According to sX-LDA, the (001) facet of monoclinic rubidium tetrabromoaurate [P21/c] (film thickness 17.5 Å) has a computed direct band gap of 1.892 eV.